Calculated properties

## ScAl7N8 in Cm, Zr on Al's site, an ordered alloy, on the 2a site with 4 N neighbours at a mean 1.91 Å
r²SCAN results
nearest-neighbour Zr–N distance, charge state 0: 2.06 Å
Zr off-site displacement, q = 0: 0.16 Å

## the gas-phase reaction GaMe2(OEt) → GaMe2 + OEt
a collision-limit estimate on r²SCAN-D4//PBE0-D3(BJ) results
remark: not checked against measurements
log10 of the upper-bound first-order rate constant (s⁻¹) in the high-pressure limit at 200 °C: -21.9
log10 of the upper-bound first-order rate constant (s⁻¹) in the high-pressure limit at 300 °C: -14.7
log10 of the upper-bound first-order rate constant (s⁻¹) in the high-pressure limit at 400 °C: -9.6

## initially bare TiN(100), after replacing 5.6 N per nm² by 3 Cl each, 0.71 nm² cell
r²SCAN+rVV10 results
remark: a rebuilt layer, which a real surface needn't reach
number of back bonds broken in the simulation cell: 4

## SiH3CH3* dissociation to SiH2CH3* + H* on the NiSi(111) surface exposing both Ni and Si
optB88-vdW//rev-vdW-DF2 results
remark: the same calculation in rev-vdW-DF2 missed its lab check
activation energy from the adsorbed reactant: 0.28 eV
TS energy vs. gas-phase reactant: -0.13 eV